Calculated properties

formula, space group, system, method, remark, highest-frequency Γ mode without LO–TO splitting [cm-1]
Sr6ZrO8, Fm-3m, at a pressure of 8 GPa, DFT (PBEsol), without LO-TO splitting, 586
PtNO2F6, Cmmm, -, rVV10, without LO-TO splitting, 2312